r2SCAN+rVV10 gives the reaction AsH3(g) → AsH2* + H* (dissociative adsorption; AsH2 goes to the Ga adatom and H to the N rest atom) at an adatom and the nearest rest atom (bare Ga and bare N) on clean GaN(000-1)-2×2 with Ga adatoms (1.05 nm² cell) a length of the new As-Ga bond in the product of 2.40 Å and a length of the new H-N bond in the product of 1.02 Å.